Simulation summary

Within LAK on r2SCAN geometries, a Ga atom (bonded to 4 O; 2.99 Å from the defect) at an O vacancy holding two H (charge 0; as two H on metals; the missing O was bonded to 2 In and 1 Ga; nearest metals Ga at 1.9 Å, In at 2.0 Å, In at 2.5 Å, Zn at 3.1 Å and Ga at 3.4 Å) in amorphous InGaZnO4 (cooled at 3 K/ps) (remark: such values missed their lab check; a learned potential made the glass) is found to have a quadrupole coupling C_Q of ⁷¹Ga of 12.6 MHz.

A Ga atom (bonded to 4 O; 3.72 Å from the defect) at an O vacancy holding one H (charge +1; as H on metal; the missing O was bonded to 3 Ga; nearest metals Ga at 1.8 Å, Ga at 2.0 Å, Ga at 2.2 Å, Ga at 3.1 Å and Zn at 3.1 Å) in amorphous indium gallium zinc oxide with an atomic ratio of In:Ga:Zn = 1:4:1 was studied in LAK on r2SCAN geometries (remark: such values missed their lab check; a learned potential made the glass; the sign means little, as η is near 1), where its quadrupole coupling C_Q of ⁷¹Ga equals -27.0 MHz.

A Ga atom (bonded to 5 O at 1.89 to 2.02 Å) in amorphous In-Ga-Zn oxide (In:Ga:Zn = 1:2:1) (defect-free, quenched sample 1) was studied in LAK on r2SCAN geometries (remark: such values missed their lab check; a learned potential made the glass), where its quadrupole coupling C_Q of ⁷¹Ga equals 14.9 MHz.

Within DFT (r2SCAN), a Ga atom (bonded to 4 O; 3.88 Å from the defect) at an O vacancy (charge 0; the missing O was bonded to 3 Ga; nearest metals Ga at 1.3 Å, Ga at 1.7 Å, Ga at 2.4 Å, Ga at 3.3 Å and Ga at 3.7 Å) in amorphous Ga2O3 (a-Ga2O3) (remark: such values missed their lab check; a learned potential made the glass) is found to have a quadrupole coupling C_Q of ⁷¹Ga of 21.1 MHz and a field-gradient asymmetry η of 0.67.